Calculated properties

compound & space group & case & theory & remark & result \\
\hline
V3AgS6 & #148 & (11-20) slab, 10.9 Å slab & GGA-PBEsol & doubtful: the reference from which the result counts may be unsound & surface energy 0.30 J/m2 \\
Sc2ZrNiCu2Al3 & #38 & neutral Zr-on-Cu antisite (ZrCu), periodic cell with 36 atoms & HSE & - & density of states within about 0.4 eV of the Fermi level 0.525 states/eV per atom \\
NiGaSi2O6 & #146 & - & vdW-DF2 & - & density of states within about 0.4 eV of the Fermi level 0.331 states/eV per atom; spin polarisation near the Fermi level -70.73 %; largest spin moment on one atom 1.280 μB \\
ScNiPt4 & #65 & - & MACE-MPA-0 (machine-learned potential) & - & shear modulus (Hill average) 56.67 GPa; Young's modulus (Hill average) 154.0 GPa; highest zone-centre vibration of the computed cell 269.5 cm⁻¹; Poisson's ratio (Hill average) 0.359; longitudinal speed of sound in a polycrystal 4.203 km/s; transverse speed of sound in a polycrystal 1.974 km/s \\
AuPSe4 & #2 & As replacing P (AsP), 1 of 6 replaced & r2SCAN+D3(BJ) & - & lattice constant a 6.011 Å; lattice constant b 7.326 Å; lattice constant c 8.082 Å; mean distance from the doped site to its 4 nearest neighbours 2.333 Å; change in volume per atom 0.409 % \\
Pd2Sn & #189 & Pb replacing Sn (PbSn) (11-fold site), 16.7% Pb doping & r²SCAN & - & density of states within about 0.4 eV of the Fermi level 0.280 states/eV per atom \\
YTi2Ir2 & I4/mmm & (100) surface, 4.2 Å film & HSE & doubtful: it includes the strain energy of another functional's geometry & surface energy 1.82 J/m2 \\
Sr5CaHfO8 & #71 & - & r²SCAN & doubtful & hole mass (harmonic mean over directions) 1.298 m_e \\
BaZn2Al2Ga3 & #8 & - & HSE & doubtful: it includes the strain energy of another functional's geometry & energy of formation -0.22 eV/atom \\
Mg3Hf2TiN6 & #12 & (1 0 0) slab, 6.6 Å slab & GGA-PBEsol & - & ionization energy 3.90 eV \\
Sc4Te4Se & #12 & (1 1 0) slab, 15.1 Å slab & r2SCAN+SOC & doubtful: it includes the strain energy of another functional's geometry & surface energy 0.96 J/m2 \\
Sr2PtNi3Ge4 & P-4m2 & - & r²SCAN & - & density of states within about 0.4 eV of the Fermi level 0.549 states/eV per atom \\